Computed values

DFT-r2SCAN gives the KAlTi2O6 (0 1 0) surface [C2/c, monoclinic] (film thickness 11.4 Å) an electron affinity (EA) of 2.71 eV.